First-principles data

a free-standing (011) film of 8 cation layers cut from monoclinic (P21/c) Hf0.5Zr0.5O2 (Hf and Zr in alternate planes, with 3 HF taken up on each face per 38 Å² cell) was studied in r2SCAN+rVV10 (remark: not checked against measurements; sensitive to the arrangement of H; the k-mesh can miss a band edge), where its ionisation energy (face with the higher vacuum level) equals 7.93 eV, its ionisation energy (face with the lower vacuum level) equals 7.87 eV, its electron affinity (face with the higher vacuum level) equals 3.45 eV, its electron affinity (face with the lower vacuum level) equals 3.39 eV and its calculated band gap (counting any surface states) equals 4.48 eV.
a free-standing (110) film of 10 cation layers cut from rock salt (Fm-3m) ZnO (2×2 cell, with 3 HF taken up on each face per 51 Å² cell) was studied in one-shot HSE06 on r2SCAN+rVV10 orbitals and geometries (remark: not checked against measurements; sensitive to the arrangement of H; the k-mesh can miss a band edge), where its ionisation energy (mean of both faces) equals 7.05 eV, its electron affinity (mean of both faces) equals 3.96 eV and its calculated band gap (counting any surface states) equals 3.09 eV.
Within HSE06 on r2SCAN+rVV10 geometries, a free-standing 4-cation-layer (0001) slab of hexagonal P-3m1 La2O3 (indexed on a 3.9 × 3.9 × 6.1 Å cell, at -2% biaxial strain, bare) (remark: this method missed its lab check; the k-mesh can miss a band edge) is found to have an ionisation energy (from the bulk band edge, mean of both faces) of 6.60 eV.
Within r2SCAN+rVV10, an isolated slab with 6 metal-atom layers built from bulk ferroelectric Pca21 Hf0.5Zr0.5O2 in the (001) orientation (polar axis c, Hf and Zr in alternate planes, 1×2 cell, with 2 × (OH⁻ added on the positive face and H⁺ added on the negative face), doped with 2 Sc for Hf and 1 O vacancy per 53 Å² cell, dopants in the outermost cation layer at the polarization's negative face) (remark: not checked against measurements; sensitive to the arrangement of H; the k-mesh can miss a band edge) is found to have an ionisation energy (polarization's positive face) of 6.61 eV, an ionisation energy (polarization's negative face) of 5.58 eV, an electron affinity (polarization's positive face) of 2.71 eV, an electron affinity (polarization's negative face) of 1.68 eV and a calculated band gap (counting any surface states) of 3.90 eV.
Within r2SCAN+rVV10, a free-standing (-111) film of 6 cation layers cut from monoclinic (P21/c) Hf0.5Zr0.5O2 (Hf and Zr in alternate planes, with 2 H2O taken up on each face, doped with 2 La for Hf and 1 O vacancy per 44 Å² cell, dopants in the outermost cation layer at the face with the higher vacuum level before doping) (remark: not checked against measurements; includes a lasting rearrangement of the host; sensitive to the arrangement of H; the k-mesh can miss a band edge) is found to have an ionisation energy (face with the higher vacuum level before doping) of 6.25 eV, an ionisation energy (face with the lower vacuum level before doping) of 6.57 eV, an electron affinity (face with the higher vacuum level before doping) of 1.91 eV, an electron affinity (face with the lower vacuum level before doping) of 2.23 eV and a calculated band gap (counting any surface states) of 4.34 eV.
an isolated slab with 6 metal-atom layers built from bulk ferroelectric Pca21 HfO2 in the (111) orientation (polar axis c, with 1 × (OH⁻ added on the positive face and H⁺ added on the negative face), doped with 2 Y for Hf and 1 O vacancy per 45 Å² cell, dopants in the middle layers) was studied in r2SCAN+rVV10 (remark: not checked against measurements; sensitive to the arrangement of H; the k-mesh can miss a band edge), where its ionisation energy (polarization's positive face) equals 6.52 eV, its ionisation energy (polarization's negative face) equals 5.95 eV, its electron affinity (polarization's positive face) equals 2.14 eV, its electron affinity (polarization's negative face) equals 1.57 eV and its calculated band gap (counting any surface states) equals 4.39 eV.
Within one-shot HSE06 on r2SCAN+rVV10 orbitals and geometries, a free-standing (-111) film of 6 cation layers cut from monoclinic (P21/c) ZrO2 (2×1 cell, bare, doped with 2 Al for Zr and 1 O vacancy per 89 Å² cell, dopants in the second cation layer) (remark: not checked against measurements; the k-mesh can miss a band edge) is found to have an ionisation energy (face near the dopants) of 7.39 eV, an ionisation energy (far face) of 7.60 eV, an electron affinity (face near the dopants) of 2.30 eV, an electron affinity (far face) of 2.50 eV and a calculated band gap (counting any surface states) of 5.10 eV.
Within one-shot HSE06 on r2SCAN+rVV10 orbitals and geometries, the 8-cation-layer unsupported (100) slab of anatase TiO2 (space group I41/amd) (2×1 cell, with 2 × (3 O replaced by 2 N) on each face per 72 Å² cell) (remark: this method missed its lab check; the k-mesh can miss a band edge) is found to have an ionisation energy (from the bulk band edge, mean of both faces) of 7.46 eV.
a free-standing (111) film of 6 cation layers cut from polar orthorhombic (Pca21) ZrO2 (polar axis c, with 1 × (OH⁻ added on the positive face and H⁺ added on the negative face), doped with 2 N for O and 1 O vacancy per 46 Å² cell, dopants in the outermost cation layer at the polarization's negative face) was studied in one-shot HSE06 on r2SCAN+rVV10 orbitals and geometries (remark: not checked against measurements; includes a lasting rearrangement of the host; sensitive to the arrangement of H; the k-mesh can miss a band edge), where its ionisation energy (polarization's positive face) equals 6.79 eV, its ionisation energy (polarization's negative face) equals 6.58 eV, its electron affinity (polarization's positive face) equals 2.03 eV, its electron affinity (polarization's negative face) equals 1.82 eV and its calculated band gap (counting any surface states) equals 4.76 eV.
an m-HfO2 (-111) slab in vacuum (P21/c, 6 cation layers) (with 2 H2O taken up on each face, doped with 2 Gd for Hf and 1 O vacancy per 44 Å² cell, dopants in the middle layers) was studied in one-shot HSE06 on r2SCAN+rVV10 orbitals and geometries (remark: not checked against measurements; sensitive to the arrangement of H; the k-mesh can miss a band edge; 4f levels left out), where its ionisation energy (face with the higher vacuum level) equals 7.32 eV, its ionisation energy (face with the lower vacuum level) equals 6.76 eV, its electron affinity (face with the higher vacuum level) equals 2.20 eV, its electron affinity (face with the lower vacuum level) equals 1.64 eV and its calculated band gap (counting any surface states) equals 5.12 eV.
Within one-shot HSE06 on r2SCAN+rVV10 orbitals and geometries, an unsupported (110) nanosheet of 10 cation layers taken from cubic rock-salt GaN (Fm-3m) (2×2 cell, with 5 H2O taken up on each face per 50 Å² cell) (remark: this method missed its lab check; sensitive to the arrangement of H; the k-mesh can miss a band edge) is found to have an ionisation energy (from the bulk band edge, mean of both faces) of 3.97 eV.
the 6-cation-layer unsupported (101) slab of anatase TiO2 (space group I41/amd) (2×1 cell, bare, doped with 2 Y for Ti and 1 O vacancy per 39 Å² cell, dopants in the second cation layer) was studied in one-shot HSE06 on r2SCAN+rVV10 orbitals and geometries (remark: not checked against measurements; the k-mesh can miss a band edge), where its ionisation energy (face near the dopants) equals 7.93 eV and its ionisation energy (far face) equals 8.39 eV.
a free-standing (101) film of 6 cation layers cut from anatase (I41/amd) TiO2 (2×1 cell, bare, doped with 1 Ge for Ti per 39 Å² cell, dopants in the second cation layer) was studied in r2SCAN+rVV10 (remark: not checked against measurements; the k-mesh can miss a band edge), where its ionisation energy (face near the dopants) equals 7.66 eV, its ionisation energy (far face) equals 7.70 eV, its electron affinity (face near the dopants) equals 5.01 eV, its electron affinity (far face) equals 5.04 eV and its calculated band gap (counting any surface states) equals 2.66 eV.
an m-Hf0.5Zr0.5O2 (001) slab in vacuum (P21/c, 6 cation layers) (Hf and Zr in alternate planes, 2×1 cell, bare, doped with 2 Sm for Hf and 1 O vacancy per 53 Å² cell, dopants in the middle layers) was studied in one-shot HSE06 on r2SCAN+rVV10 orbitals and geometries (remark: not checked against measurements; the k-mesh can miss a band edge; 4f levels left out), where its ionisation energy (face with the higher vacuum level before doping) equals 8.02 eV, its ionisation energy (face with the lower vacuum level before doping) equals 8.13 eV, its electron affinity (face with the higher vacuum level before doping) equals 3.52 eV, its electron affinity (face with the lower vacuum level before doping) equals 3.63 eV and its calculated band gap (counting any surface states) equals 4.50 eV.
a free-standing (211) film of 5 cation layers cut from antipolar orthorhombic (Pbca) HfO2 (indexed on a 10.0 × 5.2 × 5.0 Å cell, with 3 HF taken up on each face per 89 Å² cell) was studied in one-shot HSE06 on r2SCAN+rVV10 orbitals and geometries (remark: not checked against measurements; sensitive to the arrangement of H; the k-mesh can miss a band edge), where its ionisation energy (mean of both faces) equals 8.71 eV, its electron affinity (mean of both faces) equals 2.65 eV and its calculated band gap (counting any surface states) equals 6.06 eV.
a free-standing (100) film of 6 cation layers cut from β (C2/m) Ga2O3 (indexed on a 12.2 × 3.0 × 5.8 Å cell, 2×1 cell, bare, doped with 1 Al for Ga per 35 Å² cell, dopants in the outermost cation layer) was studied in one-shot HSE06 on r2SCAN+rVV10 orbitals and geometries (remark: not checked against measurements; the k-mesh can miss a band edge), where its ionisation energy (face near the dopants) equals 8.13 eV, its ionisation energy (far face) equals 8.18 eV, its electron affinity (face near the dopants) equals 4.03 eV, its electron affinity (far face) equals 4.08 eV and its calculated band gap (counting any surface states) equals 4.10 eV.
a t-ZrO2 (101) slab in vacuum (P42/nmc, 6 cation layers) (indexed on a 3.6 × 3.6 × 5.2 Å cell, bare, doped with 2 Ga for Zr and 1 O vacancy per 45 Å² cell, dopants in the middle layers) was studied in one-shot HSE06 on r2SCAN+rVV10 orbitals and geometries (remark: not checked against measurements; the doped film is only metastable; the k-mesh can miss a band edge), where its ionisation energy (face with the higher vacuum level) equals 7.90 eV, its ionisation energy (face with the lower vacuum level) equals 7.83 eV, its electron affinity (face with the higher vacuum level) equals 2.84 eV, its electron affinity (face with the lower vacuum level) equals 2.77 eV and its calculated band gap (counting any surface states) equals 5.06 eV.
Within one-shot HSE06 on r2SCAN+rVV10 orbitals and geometries, an isolated slab with 6 metal-atom layers built from bulk ferroelectric Pca21 HfO2 in the (100) orientation (polar axis c, 1×2 cell, bare, doped with 2 In for Hf and 1 O vacancy per 51 Å² cell, dopants in the outermost cation layer) (remark: not checked against measurements; the doped film is only metastable; the k-mesh can miss a band edge) is found to have an ionisation energy (face near the dopants) of 8.30 eV, an ionisation energy (far face) of 8.44 eV, an electron affinity (face near the dopants) of 4.26 eV, an electron affinity (far face) of 4.40 eV and a calculated band gap (counting any surface states) of 4.04 eV.
Within one-shot HSE06 on r2SCAN+rVV10 orbitals and geometries, an m-HfO2 (001) slab in vacuum (P21/c, 6 cation layers) (2×1 cell, bare, doped with 2 Dy for Hf and 1 O vacancy per 53 Å² cell, dopants in the middle layers) (remark: not checked against measurements; the k-mesh can miss a band edge; 4f levels left out) is found to have an ionisation energy (face with the higher vacuum level) of 8.18 eV, an ionisation energy (face with the lower vacuum level) of 7.70 eV, an electron affinity (face with the higher vacuum level) of 3.39 eV, an electron affinity (face with the lower vacuum level) of 2.91 eV and a calculated band gap (counting any surface states) of 4.79 eV.
a freestanding (110)-oriented rutile TiO2 (P42/mnm) film 6 cation layers thick (2×1 cell, bare, doped with 2 Lu for Ti and 1 O vacancy per 38 Å² cell, dopants in the outermost cation layer) was studied in r2SCAN+rVV10 (remark: not checked against measurements; the k-mesh can miss a band edge; 4f levels left out), where its ionisation energy (face near the dopants) equals 7.05 eV, its ionisation energy (far face) equals 7.59 eV, its electron affinity (face near the dopants) equals 4.77 eV, its electron affinity (far face) equals 5.31 eV and its calculated band gap (counting any surface states) equals 2.28 eV.
an isolated slab with 6 metal-atom layers built from bulk ferroelectric Pca21 HfO2 in the (100) orientation (polar axis c, 1×2 cell, bare, doped with 1 Nb for Hf and 1 N for O per 51 Å² cell, dopants in the outermost cation layer) was studied in one-shot HSE06 on r2SCAN+rVV10 orbitals and geometries (remark: not checked against measurements; the doped film is only metastable; the k-mesh can miss a band edge), where its ionisation energy (face near the dopants) equals 8.08 eV, its ionisation energy (far face) equals 8.36 eV, its electron affinity (face near the dopants) equals 3.26 eV, its electron affinity (far face) equals 3.54 eV and its calculated band gap (counting any surface states) equals 4.82 eV.
an unsupported (11-20) slab of corundum-type α-Al2O3 (space group R-3c) containing 6 cation layers (indexed on a 4.8 × 4.8 × 13.0 Å cell, with 1 × (3 O replaced by 2 N) on each face per 36 Å² cell) was studied in r2SCAN+rVV10 (remark: the same calculation in HSE06 missed its lab check; the k-mesh can miss a band edge), where its ionisation energy (from the bulk band edge, mean of both faces) equals 7.64 eV.
a free-standing (001) film of 6 cation layers cut from polar orthorhombic (Pca21) Hf0.5Zr0.5O2 (polar axis c, Hf and Zr in alternate planes, 1×2 cell, with 2 × (OH⁻ added on the positive face and H⁺ added on the negative face), doped with 2 Lu for Hf and 1 O vacancy per 53 Å² cell, dopants in the outermost cation layer at the polarization's positive face) was studied in one-shot HSE06 on r2SCAN+rVV10 orbitals and geometries (remark: not checked against measurements; includes a lasting rearrangement of the host; sensitive to the arrangement of H; the k-mesh can miss a band edge; 4f levels left out), where its ionisation energy (polarization's positive face) equals 7.70 eV, its ionisation energy (polarization's negative face) equals 6.24 eV, its electron affinity (polarization's positive face) equals 2.78 eV, its electron affinity (polarization's negative face) equals 1.31 eV and its calculated band gap (counting any surface states) equals 4.92 eV.
Within r2SCAN+rVV10, a t-HfO2 (101) slab in vacuum (P42/nmc, 6 cation layers) (indexed on a 3.6 × 3.6 × 5.2 Å cell, with 2 H2O taken up on each face, doped with 1 Al for Hf and 1 interstitial H per 45 Å² cell, dopants in the second cation layer at the face with the lower vacuum level before doping) (remark: not checked against measurements; the doped film is only metastable; sensitive to the arrangement of H; the k-mesh can miss a band edge) is found to have an ionisation energy (face with the higher vacuum level before doping) of 6.91 eV, an ionisation energy (face with the lower vacuum level before doping) of 6.99 eV, an electron affinity (face with the higher vacuum level before doping) of 2.20 eV, an electron affinity (face with the lower vacuum level before doping) of 2.27 eV and a calculated band gap (counting any surface states) of 4.72 eV.
a (100)-oriented freestanding β-Ga2O3 (C2/m) film 6 cation layers thick (indexed on a 12.2 × 3.0 × 5.8 Å cell, 2×1 cell, bare, doped with 1 Sc for Ga per 35 Å² cell, dopants in the middle layers) was studied in one-shot HSE06 on r2SCAN+rVV10 orbitals and geometries (remark: not checked against measurements; the k-mesh can miss a band edge), where its ionisation energy (face with the higher vacuum level) equals 8.18 eV, its ionisation energy (face with the lower vacuum level) equals 8.03 eV, its electron affinity (face with the higher vacuum level) equals 4.19 eV, its electron affinity (face with the lower vacuum level) equals 4.03 eV and its calculated band gap (counting any surface states) equals 4.00 eV.
an m-ZrO2 (001) slab in vacuum (P21/c, 6 cation layers) (2×1 cell, bare, doped with 1 Si for Zr per 54 Å² cell, dopants in the middle layers) was studied in r2SCAN+rVV10 (remark: not checked against measurements; the doped film is only metastable; the k-mesh can miss a band edge), where its ionisation energy (mean of both faces) equals 8.14 eV, its electron affinity (mean of both faces) equals 3.87 eV and its calculated band gap (counting any surface states) equals 4.28 eV.
a freestanding (001)-oriented antipolar Pbca ZrO2 thin film with a thickness of 6 cation layers (indexed on a 10.1 × 5.3 × 5.1 Å cell, bare, doped with 1 Sr for Zr and 1 O vacancy per 53 Å² cell, dopants in the middle layers) was studied in r2SCAN+rVV10 (remark: not checked against measurements; the doped film is only metastable; the k-mesh can miss a band edge), where its ionisation energy (face with the higher vacuum level) equals 7.28 eV, its ionisation energy (face with the lower vacuum level) equals 6.99 eV, its electron affinity (face with the higher vacuum level) equals 3.43 eV, its electron affinity (face with the lower vacuum level) equals 3.14 eV and its calculated band gap (counting any surface states) equals 3.85 eV.
a t-ZrO2 (101) slab in vacuum (P42/nmc, 6 cation layers) (indexed on a 3.6 × 3.6 × 5.2 Å cell, bare, doped with 1 Zn for Zr and 1 O vacancy per 45 Å² cell, dopants in the outermost cation layer) was studied in r2SCAN+rVV10 (remark: not checked against measurements; the doped film is only metastable; the k-mesh can miss a band edge), where its ionisation energy (face near the dopants) equals 6.53 eV, its ionisation energy (far face) equals 6.53 eV, its electron affinity (face near the dopants) equals 2.87 eV, its electron affinity (far face) equals 2.87 eV and its calculated band gap (counting any surface states) equals 3.66 eV.
a free-standing (101) film of 6 cation layers cut from anatase (I41/amd) TiO2 (2×1 cell, bare, doped with 1 Ca for Ti and 1 O vacancy per 39 Å² cell, dopants in the second cation layer) was studied in r2SCAN+rVV10 (remark: not checked against measurements; the k-mesh can miss a band edge), where its ionisation energy (face near the dopants) equals 7.66 eV, its ionisation energy (far face) equals 7.71 eV, its electron affinity (face near the dopants) equals 4.97 eV, its electron affinity (far face) equals 5.03 eV and its calculated band gap (counting any surface states) equals 2.68 eV.
Within r2SCAN+rVV10, an isolated slab with 6 metal-atom layers built from bulk ferroelectric Pca21 ZrO2 in the (111) orientation (polar axis c, with 1 × (OH⁻ added on the positive face and H⁺ added on the negative face), doped with 2 Y for Zr and 1 O vacancy per 46 Å² cell, dopants in the middle layers) (remark: not checked against measurements; sensitive to the arrangement of H; the k-mesh can miss a band edge) is found to have an ionisation energy (polarization's positive face) of 6.54 eV, an ionisation energy (polarization's negative face) of 5.50 eV, an electron affinity (polarization's positive face) of 2.85 eV, an electron affinity (polarization's negative face) of 1.81 eV and a calculated band gap (counting any surface states) of 3.69 eV.
an isolated slab with 6 metal-atom layers built from bulk ferroelectric Pca21 ZrO2 in the (001) orientation (polar axis c, 1×2 cell, with 2 × (OH⁻ added on the positive face and H⁺ added on the negative face), doped with 2 La for Zr and 1 O vacancy per 53 Å² cell, dopants in the middle layers) was studied in r2SCAN+rVV10 (remark: not checked against measurements; the doped film is only metastable; sensitive to the arrangement of H; the k-mesh can miss a band edge), where its ionisation energy (polarization's positive face) equals 6.46 eV, its ionisation energy (polarization's negative face) equals 7.01 eV, its electron affinity (polarization's positive face) equals 2.54 eV, its electron affinity (polarization's negative face) equals 3.09 eV and its calculated band gap (counting any surface states) equals 3.92 eV.
free-standing wz-AlN(0001) (bulk space group P6_3mc, thickness of 7 cation layers) (2×2 cell, with 3 × (OH⁻ added on the positive face and H⁺ added on the negative face), doped with 1 Y for Al per 33 Å² cell, dopants in the outermost cation layer at the polarization's positive face) was studied in one-shot HSE06 on r2SCAN+rVV10 orbitals and geometries (remark: not checked against measurements; includes a lasting rearrangement of the host; sensitive to the arrangement of H; the k-mesh can miss a band edge), where its ionisation energy (polarization's positive face) equals 5.90 eV, its ionisation energy (polarization's negative face) equals 4.16 eV, its electron affinity (polarization's positive face) equals 2.56 eV, its electron affinity (polarization's negative face) equals 0.82 eV and its calculated band gap (counting any surface states) equals 3.34 eV.